Computed values

At the DFT (PBEsol) level, the band of the Si-O stretch of O bonded to Hf and Si (mixed with the Hf-O stretch of O bonded to Hf and Si; one mode per cell) at the reacting site after the step O-Hf(OMe)3* + H2O → O-Hf(OH)(OMe)2* + MeOH (earlier: Hf(OMe)4 monomer binds at O-H and loses OMe as MeOH) on (101)-oriented alpha-cristobalite SiO$_{2}$ with 4.9 Q3 Si-OH surface sites per nm² (in-plane cell area of 1.6 nm²) (remark: such values missed their lab check in r2SCAN+rVV10; the product may have lower forms) shows a harmonic vibrational frequency of 1020 cm-1. At the DFT (PBEsol) level, the band of the Si-H stretch of SiH bonded to three Si (one mode per cell) at the reacting site before the step N-H* + Hf(NEtMe)4 → N-Hf(NEtMe)3* + HNEtMe on Si(100)-(2×1) surface made up of H–Si–Si–NH$_{2}$ dimers with all NH$_{2}$ groups on one side of the row (in-plane cell area of 1.2 nm²) shows a harmonic vibrational frequency of 2063 cm-1. At the r²SCAN+rVV10 level, a loss peak (mostly the antisymmetric N-H stretch of NH2 bonded to two Hf) in the infrared difference spectrum (after less before, reacting groups only, field normal to the surface, 20 cm-1 line width) of the step N-H* + MoO2Cl2 → N-MoO2Cl* + HCl on aminated monoclinic HfO2(001), with 3.8 bridging NH2 and 3.8 bridging OH per nm² (1.1 nm² cell) (remark: such values missed their lab check in r2SCAN+rVV10; the product may have lower forms) shows a harmonic vibrational frequency of 3556 cm-1. According to HSE06 at r²SCAN's lattice, lithium substituting for gallium adjacent to manganese substituting for gallium (Li$_{\mathrm{Ga}}$–Mn$_{\mathrm{Ga}}$) in wurtzite gallium mononitride (P6$_{3}$mc) (charge -1, Cs symmetry, local vibrational mode: the 3rd highest of 7, mostly of atoms other than the defect's Li, in a phonon gap) (remark: its lab check passed, but had no case like this) has a harmonic frequency of 490 cm-1. According to PBEsol at r²SCAN's lattice, magnesium substituting for silicon adjacent to a carbon self-interstitial (Mg$_{\mathrm{Si}}$–C$_{\mathrm{i}}$) in 4H-carborundum (4H polytype, charge -1, Cs symmetry, local vibrational mode: the only one, mainly a stretch of C-C) has a harmonic frequency of 1767 cm-1. According to rev-vdW-DF2, the band of the symmetric C-H stretch of CH2 bonded to C and three Ru (one mode per cell) at the reacting site after the step ZnEt2 → ZnEt* + Et* on uncovered (0001) face of ruthenium (in-plane cell area of 1.0 nm²) (remark: such values missed their lab check in r2SCAN+rVV10; the product may have lower forms) has a harmonic vibrational frequency of 2304 cm-1. According to rev-vdW-DF2, the band of the antisymmetric N-C stretch of CH3 bonded to N (2 modes per cell) at the reacting site before the step N-Hf(NH2)(NMe2)2* + NH3 → N-Hf(NH2)2(NMe2)* + HNMe2 (earlier: Hf(NMe2)4 binds at N-H and loses NMe2 as HNMe2, then NH3 replaces the grafted group's NMe2 with NH2, releasing HNMe2) on β-Si$_{3}$N$_{4}$(0001) surface terminated with 6.0 NH$_{2}$ and 6.0 NH per nm² (in-plane cell area of 1.5 nm²) (remark: such values missed their lab check in r2SCAN+rVV10) has an intensity-weighted centroid of the harmonic frequencies of 1148 cm-1. According to HSE06 at r²SCAN's lattice, N on O's site next to Si on La's site in hexagonal La2O3 (P-3m1) (charge +2, at a 4-fold site of O, C1 symmetry, local vibrational mode: the 3rd highest of 5) (remark: its lab check passed, but had no case like this) has a harmonic frequency of 813 cm-1.